Task: estimate the DFT-r2SCAN result for Y₄SbBi₃ [P2/c, monoclinic].
Answer: unit-cell parameter a 7.709 Å, lattice parameter b 8.901 Å and cell parameter along the c axis 7.708 Å

Q: What does DFT-r2SCAN give for Ba₄Nb₂O₉ [P6₃/m, hexagonal]?
A: The unit-cell parameter a is 6.089 Å and the cell parameter along the c axis is 16.55 Å.

Task: estimate the DFT-PBEsol result for Fe substituting for Pt (next to 12 Pt) in CrPt7 [Fm-3m] (3.57% Fe).
Answer: unit-cell parameter a 7.773 Å, ⟨d_NN⟩ (dopant site, 12-fold coordination) 2.708 Å and lattice volume change on a per-atom basis -0.808 %

Task: estimate the DFT-HSE06 result for NiTaO₄ [I4₁md, tetragonal].
Answer: unit-cell parameter a 6.630 Å, cell parameter along the c axis 5.819 Å, D_calc 7.884 g cm⁻³, average nearest-neighbor distance 1.900 Å and separation of the closest pair of atoms 1.880 Å